Simulation summary

Formula	Symmetry	Theory	Result
C₃H₁₃Cl₂N₃OPt	P1̄	r2SCAN+rVV10	mean Bader basin volume (N) 12.6 Å³; mean Bader basin volume (H) 4.8 Å³; mean Bader basin volume (Pt) 19.6 Å³; mean Bader basin volume (C) 8.2 Å³; mean Bader basin volume (O) 16.8 Å³; mean Bader basin volume (Cl) 29.5 Å³
Pb₄Zr₃TiO₁₂	I4mm	r²SCAN	mean Bader basin volume (Pb) 21.1 Å³; mean Bader basin volume (Zr) 10.1 Å³; mean Bader basin volume (Ti) 7.2 Å³; mean Bader basin volume (O) 13.5 Å³
BiFe6O2(PO4)6	Pm	r2SCAN+U	mean Bader basin volume (Bi) 18.0 Å³; mean Bader basin volume (Fe) 8.0 Å³; mean Bader basin volume (P) 2.8 Å³; mean Bader basin volume (O) 15.1 Å³
ThPaN₃	Pnma	r²SCAN	mean Bader basin volume (Th) 19.2 Å³; mean Bader basin volume (Pa) 16.1 Å³; mean Bader basin volume (N) 14.5 Å³
CsZrF₅	P4/mmm	r²SCAN	mean Bader basin volume (Cs) 36.4 Å³; mean Bader basin volume (Zr) 9.9 Å³; mean Bader basin volume (F) 17.8 Å³
Y₇Co₂Bi₂	Imm2	r²SCAN	mean Bader basin volume (Y) 20.7 Å³; mean Bader basin volume (Co) 36.2 Å³; mean Bader basin volume (Bi) 43.0 Å³
Y3BiSb2	P-3m1	r2SCAN+rVV10	mean Bader basin volume (Y) 17.0 Å³; mean Bader basin volume (Bi) 43.9 Å³; mean Bader basin volume (Sb) 42.7 Å³
NbNi₃	Pmmn	r²SCAN	mean Bader basin volume (Nb) 12.4 Å³; mean Bader basin volume (Ni) 11.9 Å³